Computed values

Compound	Symmetry	System	experimental value	Method	Remark	Result
LiAgCrO4	I-4	under uniaxial strain of +2.4% in the [001] direction	-	PBEsol	-	E_onset (α = 10 μm⁻¹) 1.852 eV; optical reflectance for 589 nm light 31.61 %; 589 nm refractive index 3.137; optical constant k at λ = 589 nm 1.111; 193 nm refractive index 1.757; optical constant k at λ = 193 nm 0.996
Pb3CdSe4	Amm2	2 GPa	-	M08-SO	-	E_onset (α = 10 μm⁻¹) 3.526 eV; optical reflectance for 589 nm light 30.04 %; 589 nm refractive index 3.425; 193 nm refractive index 1.796; optical constant k at λ = 193 nm 3.066
Ca2Mg2SiGe	Pmc21	-	-	HSE06	-	E_onset (α = 10 μm⁻¹) 1.681 eV; optical reflectance for 589 nm light 51.33 %; 589 nm refractive index 5.254; optical constant k at λ = 589 nm 2.017; 193 nm refractive index 0.933; optical constant k at λ = 193 nm 1.993
cubic bismuth pyrostannate	-	-	-	M08-SO	-	E_onset (α = 10 μm⁻¹) 7.137 eV; optical reflectance for 589 nm light 11.32 %; 589 nm refractive index 2.014; optical constant k at λ = 589 nm 0.000; 193 nm refractive index 2.511; optical constant k at λ = 193 nm 0.000
PbBi2S4	Cmcm	-	-	PBE0	-	E_onset (α = 10 μm⁻¹) 2.650 eV; optical reflectance for 589 nm light 35.03 %; 589 nm refractive index 3.900; 193 nm refractive index 1.235; optical constant k at λ = 193 nm 2.286
stillwellite-type calcium borophosphate	-	-	-	LC-ωPBE	-	E_onset (α = 10 μm⁻¹) 14.66 eV; optical reflectance for 589 nm light 3.777 %; 589 nm refractive index 1.482; optical constant k at λ = 589 nm 0.000; 193 nm refractive index 1.520; optical constant k at λ = 193 nm 0.000
montroydite (HgO)	Pnma	-	refractive index 2.37 (yellow)	r2SCAN+D4	-	E_onset (α = 10 μm⁻¹) 2.852 eV; optical reflectance for 589 nm light 21.71 %; 589 nm refractive index 2.723; optical constant k at λ = 589 nm 0.229; 193 nm refractive index 1.805; optical constant k at λ = 193 nm 1.069
ordered Ga0.8Al0.2P0.4As0.6	Imm2	-	-	r2SCAN+rVV10	-	E_onset (α = 10 μm⁻¹) 2.568 eV; optical reflectance for 589 nm light 32.97 %; 589 nm refractive index 3.694; 193 nm refractive index 1.434; optical constant k at λ = 193 nm 2.902
chalcopyrite AgAlSe2	I-42d	+1% uniaxial strain along [001]	unstrained AgAlSe2 (chalcopyrite, I-42d): refractive index 2.47	MS0	-	E_onset (α = 10 μm⁻¹) 3.255 eV; optical reflectance for 589 nm light 21.65 %; 589 nm refractive index 2.734; optical constant k at λ = 589 nm 0.118; 193 nm refractive index 2.546; optical constant k at λ = 193 nm 1.520
LiCa2AgCl6	R3	2 GPa	-	HSE06	-	E_onset (α = 10 μm⁻¹) 6.853 eV; optical reflectance for 589 nm light 7.327 %; 589 nm refractive index 1.742; optical constant k at λ = 589 nm 0.000; 193 nm refractive index 2.163; optical constant k at λ = 193 nm 0.054
Bi3GaS3Te3	Pm	-	-	evGW0@r2SCAN	-	E_onset (α = 10 μm⁻¹) 2.205 eV; optical reflectance for 589 nm light 41.72 %; 589 nm refractive index 4.623; optical constant k at λ = 589 nm 0.334; 193 nm refractive index 0.929; optical constant k at λ = 193 nm 1.905
BaHfSe3	Amm2	-	-	LDA	-	E_onset (α = 10 μm⁻¹) 1.368 eV; optical reflectance for 589 nm light 37.07 %; 589 nm refractive index 3.698; optical constant k at λ = 589 nm 1.197; 193 nm refractive index 2.171; optical constant k at λ = 193 nm 1.596
krypton (Kr)	Fm-3m	4 GPa	Kr (solid, Fm-3m) at ambient pressure: refractive index 1.367 (at 589 nm, 67 K)	LDA	-	E_onset (α = 10 μm⁻¹) 8.123 eV; optical reflectance for 589 nm light 7.199 %; 589 nm refractive index 1.733; optical constant k at λ = 589 nm 0.000; 193 nm refractive index 1.961; optical constant k at λ = 193 nm 0.000
In4Al2NAs5	P3m1	3 GPa	-	TASK	doubtful: so small a gap may close between the k-points	E_onset (α = 10 μm⁻¹) 2.876 eV; optical reflectance for 589 nm light 25.21 %; 589 nm refractive index 3.000; optical constant k at λ = 589 nm 0.212; 193 nm refractive index 1.995; optical constant k at λ = 193 nm 2.455
Cs5AuO2Te	P4/mmm	under uniaxial strain of -1.5% in the [001] direction	-	SCAN+rVV10	-	E_onset (α = 10 μm⁻¹) 2.611 eV; optical reflectance for 589 nm light 13.54 %; 589 nm refractive index 2.164; optical constant k at λ = 589 nm 0.014; 193 nm refractive index 1.475; optical constant k at λ = 193 nm 0.990
Pb3ZnSTe3	R3m	keeping the Cd3ZnSTe3 lattice	-	PBEsol	doubtful: a control may not isolate what it is meant to, or may not be quite as described	E_onset (α = 10 μm⁻¹) 0.709 eV; optical reflectance for 589 nm light 42.19 %; 589 nm refractive index 3.630; optical constant k at λ = 589 nm 1.917; 193 nm refractive index 0.961; optical constant k at λ = 193 nm 2.046
Be8CoIrAl2	P-4m2	at 6 GPa	-	mBJ	-	E_onset (α = 10 μm⁻¹) 1.127 eV; optical reflectance for 589 nm light 49.67 %; 589 nm refractive index 4.707; optical constant k at λ = 589 nm 2.200; 193 nm refractive index 2.070; optical constant k at λ = 193 nm 2.607
Sn2O3H2	R-3	-	-	rev-vdW-DF2	-	E_onset (α = 10 μm⁻¹) 3.017 eV; optical reflectance for 589 nm light 17.11 %; 589 nm refractive index 2.394; optical constant k at λ = 589 nm 0.183; 193 nm refractive index 2.010; optical constant k at λ = 193 nm 1.040
selenium(IV) oxide (SeO2)	P42/mbc	-	refractive index 1.76 (at 589 nm)	HSE06+D3(BJ)	-	E_onset (α = 10 μm⁻¹) 5.447 eV; optical reflectance for 589 nm light 11.32 %; 589 nm refractive index 2.014; optical constant k at λ = 589 nm 0.000; 193 nm refractive index 2.789; optical constant k at λ = 193 nm 1.145
Pd2SnS6	C2/m	-	-	TM	-	E_onset (α = 10 μm⁻¹) 1.158 eV; optical reflectance for 589 nm light 51.24 %; 589 nm refractive index 4.034; optical constant k at λ = 589 nm 2.784; 193 nm refractive index 1.964; optical constant k at λ = 193 nm 1.552
SrSbAsO6	P312	+3% shear strain between [1-100] and [0001]	-	DD-RSH-CAM	-	E_onset (α = 10 μm⁻¹) 7.562 eV; optical reflectance for 589 nm light 6.651 %; 589 nm refractive index 1.695; optical constant k at λ = 589 nm 0.000; 193 nm refractive index 1.883; optical constant k at λ = 193 nm 0.000
Ca4TeSF4	Cmmm	under uniaxial strain of +1.2% in the [010] direction	-	HSE06	-	E_onset (α = 10 μm⁻¹) 4.015 eV; optical reflectance for 589 nm light 12.65 %; 589 nm refractive index 2.104; optical constant k at λ = 589 nm 0.000; 193 nm refractive index 2.267; optical constant k at λ = 193 nm 1.814
SrAsH	R3m	under biaxial strain of +1.5% in the (0001) plane	-	PBEsol	-	E_onset (α = 10 μm⁻¹) 1.712 eV; optical reflectance for 589 nm light 33.80 %; 589 nm refractive index 3.509; optical constant k at λ = 589 nm 0.934; 193 nm refractive index 1.643; optical constant k at λ = 193 nm 1.984
Ba2MgSeO6	Fm-3m	-2.4% biaxial strain in the (001) plane	-	PBEsol	-	E_onset (α = 10 μm⁻¹) 5.692 eV; optical reflectance for 589 nm light 14.84 %; 589 nm refractive index 2.234; optical constant k at λ = 589 nm 0.183; 193 nm refractive index 2.503; optical constant k at λ = 193 nm 0.478